Computed values

self-diffusion in bulk Ir by RPBE+D4 (remark: the same calculation in r2SCAN missed its lab check) -> Ea (diffusion, incl. any defect formation) 5.40 eV
Cu2O(100) with 5.6 bridging OH/nm² (model of native copper oxide), bis(ethylcyclopentadienyl)ruthenium adsorbed on a full inhibitor layer of ethanol (bound by EtOH + OH* → C2H5O* + H2O; 5.6 per nm²), 1.43 nm² supercell by transition-state theory on optB88-vdW//r2SCAN+rVV10 (remark: not checked against measurements; with estimated vibrations) -> log10(k_des/s⁻¹) for molecular desorption at 150 °C 10.3, log10(k_des/s⁻¹) for molecular desorption at 250 °C 11.8, log10(k_des/s⁻¹) for molecular desorption at 350 °C 12.9
α-Si3N4 (space group P31c), interstitial Pd by hybrid DFT (HSE06) (remark: a lower state may be missing; less sure for a partly filled d or f shell; a charge may not be stable; the host's gap may be too narrow; this method missed its lab check) -> (2+/+) level relative to the valence band maximum 0.27 eV, (2+/+) level's depth below the conduction band minimum 5.86 eV
clean Si0.5Ge0.5(100)-p(2×2) with buckled dimers, SiCl4 adsorbed, 1.22 nm² supercell by r2SCAN+rVV10 (remark: one random arrangement of the alloy) -> change in the surface-normal dipole moment per cell on adsorption, positive if its positive end is on the vacuum side 0.14 e Å, vibrational zero-point term in the adsorption energy 0.01 eV, harmonic-limit adsorption entropy at 250 °C, 1 bar -145 J/(mol K)
gaseous WO2I2, partial pressure 10 Pa in 100 Pa of N2 by unimolecular rate theory on CCSD(T)//PBE0-D3(BJ) (remark: the same calculation in ωB97M-V missed its lab check on main-group rates) -> upper bound on the total one-step unimolecular decomposition rate constant, as log10(k/s⁻¹), at 100 °C -27.0, upper bound on the total one-step unimolecular decomposition rate constant, as log10(k/s⁻¹), at 200 °C -18.3, upper bound on the total one-step unimolecular decomposition rate constant, as log10(k/s⁻¹), at 300 °C -12.8, upper bound on the total one-step unimolecular decomposition rate constant, as log10(k/s⁻¹), at 400 °C -9.0, conservative (lower-bound) decomposition temperature, total one-step unimolecular rate of 0.01 s⁻¹ 740 °C
an O vacancy in amorphous In-Ga-Zn oxide (In:Ga:Zn = 5:1:3), mean over sites by DD-PBE0 (remark: a learned potential made the glass; may be too deep; leaves out levels buried in the valence band, so may be too shallow; some of its traps are shallow in r2SCAN, and may ionise in a larger cell) -> Ed − EC (filled KS defect level), q = 0 -1.65 eV
an O vacancy holding one H in amorphous In-Zn oxide (In:Zn = 1:5), mean over sites by DD-PBE0 + transition-state theory with r2SCAN prefactors (remark: a learned potential made the glass; not checked against measurements; in r2SCAN it would probably ionise first at some sites) -> log10(k/s⁻¹) for the lowest-barrier M–H → hydroxyl conversion at 100 °C, q = +1 -3.5, log10(k/s⁻¹) for the lowest-barrier M–H → hydroxyl conversion at 250 °C, q = +1 1.2, log10(k/s⁻¹) for the lowest-barrier M–H → hydroxyl conversion at 400 °C, q = +1 4.0
AlF3 in amorphous form, reaction Al(NMe2)2* + F* + HNMe2(g) → Al(NMe2)3* + HF(g) at a top Al atom (originally bonded to 5 F), 1.39 nm² surface cell by ωB97M-V//r2SCAN+rVV10 (remark: not checked against measurements; one site of one small amorphous model) -> ligand uptake energy (negative = exothermic) 1.48 eV
stack of 3 WS2 monolayers arranged AbA, BcB, CaC from bottom to top, stacking listed bottom to top, anions in uppercase by r2SCAN+rVV10 (remark: not checked against measurements) -> contribution of layer 2 from the bottom to the conduction band minimum 0.00 %, contribution of layer 3 from the bottom to the conduction band minimum 0.00 %
a-InGaZnO (In:Ga:Zn = 10:1:1), H atom (of a hydroxyl; nearest O at 1.033 and 1.49 Å; its O has Ga at 1.99 Å (which has 5 O), In at 2.23 Å (4 O), In at 2.33 Å (6 O)) at an O vacancy holding two H (charge +2; as one H on metal and a hydroxyl; the missing O was bonded to 3 In and 1 Zn; nearest metals In at 1.9 Å, In at 2.3 Å, Zn at 2.6 Å, In at 2.8 Å and In at 3.4 Å) by HSE06 on r2SCAN geometries (remark: such values missed their lab check, which had only other elements; a learned potential made the glass) -> nuclear quadrupole coupling constant C_Q of ²H 0.126 MHz, quadrupole asymmetry parameter η 0.04
the reaction CH3F* → CH3* + F* on Ru/Si-terminated CsCl-type RuSi(110) by RPBE//rev-vdW-DF2 (remark: not checked against measurements) -> ΔE_rxn (species adsorbed separately) -0.93 eV
Gd-doped polar orthorhombic HfO2 (Pca2₁) with Gd on 6.25% of cation sites and charge-compensating vacancies on 1.56% of O sites, (111) film, -2% biaxial strain, Hf30Gd2O63 SQS cell, single domain, axis 1 = long axis, axis 3 ∥ P (fluorite reference) by r2SCAN+rVV10 (remark: not checked against measurements) -> d33,f along the film normal -3.28 pm/V
bare molybdenum (110) facet, etch step CH3F(g) → CH3 (on 3 Mo) + F (on 3 Mo) (CH3F breaking its C-F bond), 1.12 nm² surface cell by rev-vdW-DF2//r2SCAN+rVV10 (remark: not checked against measurements; its electronic state is in doubt) -> reaction barrier with respect to the adsorbed reactant 0.76 eV, overall barrier (largest rise from any state to a later one) 0.76 eV
amorphous HfO2 surface with an OH density of 6.7 nm⁻², reaction TiCl4 → TiCl3* + Cl*, 1.19 nm² supercell by rev-vdW-DF2//r2SCAN+rVV10 (remark: r2SCAN+rVV10 missed its lab check on barriers; a lower path may exist; a proton moves first, over the path's highest saddle; one patch of a glass that a learned potential made; other bonds change too) -> transition-state energy (relative to the separated reactants, after a proton's move) -1.17 eV
a-InGaZnO (In:Ga:Zn = 3:1:2), In atom (neighbours O at 2.14, 2.15, 2.23, 2.27, 2.28 and 2.29 Å; nearest metal In at 3.16 Å; 4.65 Å from the defect) at interstitial H (charge 0; as H on metal; nearest metals In at 2.4 Å, Zn at 2.7 Å, Zn at 2.8 Å, Zn at 3.0 Å and In at 3.1 Å) by LAK on r2SCAN geometries (remark: a learned potential made the glass; the structure isn't a minimum in HSE06; the isotropic part lacks core polarization; this form is never the stable one in HSE06) -> Fermi contact term for ¹¹⁵In 19.9 MHz, principal hyperfine parameter Aii of ¹¹⁵In (smallest in magnitude) 16.1 MHz, ¹¹⁵In hyperfine interaction along the principal axis of second-strongest coupling 16.2 MHz, principal ¹¹⁵In hyperfine coupling constant of greatest magnitude 27.6 MHz
gaseous InFBr, name: bromofluoroindium by ωB97X-D3(BJ) -> ZPE 0.057 eV
fluorinated (10-10) facet of wurtzite-phase ZnO carrying 11.9 F per square nanometre, ligand transfer F* + Zn(CH3)2 → CH3* + ZnF(CH3), which hands CH3 to a top Zn atom (originally bonded to 4 F and 1 O), 1.34 nm² surface cell by HSE06-D3(BJ)//r2SCAN+rVV10 (remark: not checked against measurements; the surface is metastable, as it has a lower form) -> E_ads of the reactant prior to reaction (more negative = stronger binding) -0.52 eV, ΔE_rxn (separated reactants → separated products, lowest-energy surface configuration found) 0.37 eV
hexagonal gallium nitride, Se dopant on a N site, charge-state-specific ground-state geometry by hybrid DFT (HSE06) (remark: not checked against measurements) -> min eig(Pij), elastic dipole tensor, q = +1, EF − E_VBM = 0 (positive for expansion) 19.3 eV, intermediate principal value of the elastic dipole tensor (positive = expansive) for charge state +1, Fermi level at the VBM 21.0 eV, largest elastic dipole eigenvalue at charge +1, Fermi energy at the valence-band maximum (positive if the lattice expands) 21.0 eV
Si (silicon) (space group Fd-3m), Au_Si at a Lomer edge dislocation, Burgers vector 1/2⟨110⟩, line along ⟨110⟩, glide plane (001), core structure: 5/7 ring, one defect per 15.4 Å of line by HSE06 on r2SCAN geometries (remark: not checked against measurements; the crystal between the cell's cores is strongly sheared) -> (0/-1) transition level above the bulk valence band maximum for the defect in bulk material 0.67 eV
a free-standing (011) film of 8 cation layers cut from polar orthorhombic (Pca21) ZrO2, polar axis c, 1×2 cell, with 1 × (OH⁻ added on the positive face and H⁺ added on the negative face) per 76 Å² cell by one-shot HSE06 on r2SCAN+rVV10 orbitals and geometries (remark: not checked against measurements; sensitive to the arrangement of H; the k-mesh can miss a band edge) -> ionisation energy of the positively polarised face 7.18 eV, ionisation energy I of the surface with negative bound charge 7.27 eV, χ (P⁺ surface) 1.99 eV, electron affinity χ of the negatively poled surface 2.08 eV, computed electronic band gap (counting any surface states) 5.20 eV
isolated system of one neutral neon atom and one neutral tellurium atom, lowest-lying state found, unrestricted orbitals by scalar-relativistic MP2 (remark: unlike r2SCAN's) -> number of spin-up minus spin-down electrons with the atoms 0.3 Å apart 0.00
interstitial H in amorphous Ga-Zn-O with an Ga/Zn atomic ratio of 2/1, N = 168 atoms, sample 8 by HISS + transition-state theory with r2SCAN prefactors (remark: a learned potential made the glass; the activation energy is too high, to judge by measurements) -> log10 of the defect diffusivity in cm²/s, charge +1, 100 °C -20.5, log10 of the defect diffusivity in cm²/s, charge +1, 200 °C -16.3, log10 of the defect diffusivity in cm²/s, charge +1, 300 °C -13.6, log10 of the defect diffusivity in cm²/s, charge +1, 400 °C -11.8
single Al adatom at a close-packed step on Al(100) by transition-state theory on r2SCAN+rVV10 (remark: this method missed its lab check on barriers) -> step-down hop rate per path at 25 °C 0.037 s⁻¹, step-down hop rate per path at 100 °C 27 s⁻¹, step-down hop rate per path at 250 °C 50000 s⁻¹, step-down hop rate per path at 400 °C 3.3e+06 s⁻¹
(0001) surface of rhenium carrying 3.8 F per nm² on the terrace, etch step *ReO3 + *F → ReO3F(g) (the Re is an adatom, and takes F from the terrace), 1.05 nm² surface cell by rev-vdW-DF2//r2SCAN+rVV10 (remark: not checked against measurements; a higher saddle may lie on the way; the products lie above the transition state; the saddle covers only part of the step) -> kinetic barrier 0.45 eV, overall activation energy with desorption included, taken as the largest climb from any state to a later one 2.98 eV
gaseous IBr, name: iodine monobromide by binary-encounter-Bethe (BEB) theory on Hartree-Fock orbitals with an ωB97M-V threshold (remark: not checked against measurements) -> total electron-impact ionization cross section at 70 eV 9.21 Å², total electron-impact ionization cross section at 100 eV 8.46 Å², total electron-impact ionization cross section at 200 eV 6.18 Å², total electron-impact ionization cross section at 500 eV 3.40 Å², total electron-impact ionization cross section at 1000 eV 2.00 Å²
gaseous Co(CO)3(NO), name: tricarbonyl(nitrosyl)cobalt by r2SCAN-D4//ωB97X-D3(BJ) (remark: not checked against measurements) -> adiabatic IE 8.75 eV, E(neutral) − E(anion) with both at the neutral equilibrium geometry 0.70 eV, electron affinity (adiabatic) 1.45 eV, vertical detachment energy of the anion 2.11 eV
amorphous InGaZnO4 cooled from the melt at 3 K/ps, O atom (bonded to 1 In, 1 Ga and 2 Zn; 3.25 Å from the defect) at an O vacancy (charge 0; the missing O was bonded to 2 Ga and 2 Zn; nearest metals Ga at 1.5 Å, Zn at 1.8 Å, Zn at 1.9 Å, Ga at 2.4 Å and Zn at 3.5 Å) by HSE06 on r2SCAN geometries (remark: such values missed their lab check; a learned potential made the glass) -> C_Q(¹⁷O) -2.49 MHz
Si-doped wurtzite AlN with Si on 6.25% of cation sites and charge-compensating vacancies on 2.08% of cation sites, stress-free, one Al44Si3N48 SQS, homogeneous ferroelectric reversal along the path through the layered-hexagonal nonpolar reference by DFT (LDA) (remark: the same calculation in r2SCAN+rVV10 missed its lab check; real films switch at far lower fields) -> intrinsic Ec from the steepest slope of the path (forward) 27.4 MV/cm, intrinsic Ec from the steepest slope of the path (backward) 27.5 MV/cm
gas-phase reaction MoOF4 + B(OH)(OSiH3)2 → Mo(OB(OSiH3)2)(OH)F4, second reactant: a molecular model of boron's hydroxyl; surface modeled: silica by ωB97M-V//ωB97X-D3(BJ) (ωB97X-V for some structures) (remark: not checked against measurements) -> enthalpic barrier at 298 K from infinitely separated reactants along the singlet reaction path 113.2 kJ/mol
substitutional Sn on the Ti site in amorphous Ti42Si8N50, site-averaged by DFT (r2SCAN) (remark: not checked against measurements; a learned potential made the glass; some hops differ from the host atom's; sites were chosen for an easy hop of the host's atom) -> binding energy to a neighboring Ti vacancy (positive = attractive) 0.55 eV
amorphous HfSiO4, reaction Si-O + H2 → Si-H + H-O of one molecule with one Si-O bond, at one 1.59 Å bond picked for a low transition state, with the attacked Si bonded to 4 O, and the leaving O to 1 Si and 1 Hf at an angle of 103° to the bond by r2SCAN on r2SCAN+rVV10 geometries (remark: not checked against measurements; a learned potential made the glass; the search is unsure in glasses with a metal) -> pre-reactive complex energy relative to the separated reactants (free molecule and empty glass) 0.13 eV
alpha-cristobalite SiO2 (101) surface, single silanol coverage 4.9 /nm², reaction O-SiH(NMe2)2* + NH3 → O-SiH(NH2)(NMe2)* + HNMe2 (co-reactant's ligand exchange; following O-H* + SiH(NMe2)3 → O-SiH(NMe2)2* + HNMe2; the grafted Si is bonded to one O of the surface), 1.63 nm² surface cell by rev-vdW-DF2//r2SCAN+rVV10 (remark: r2SCAN+rVV10 missed its lab check on barriers; a higher saddle may lie on the way; the saddle covers only a later part of the step; the saddle may be that of another motion) -> activation energy with respect to the adsorbed reactant 0.73 eV, saddle-point energy relative to the separated reactants 0.07 eV, reverse reaction barrier relative to the adsorbed product state 0.54 eV, overall reaction barrier, maximum energy rise from any state to a subsequent state, including product desorption 0.93 eV